## CaCoAuSi2 (I-4m2)
DFT-PBEsol results
volume: 16.4 Å³/atom